Calculated properties

r2SCAN gives Ca2HgSn (space group Fm-3m) a cell volume per atom of 27.9 Å^3/atom.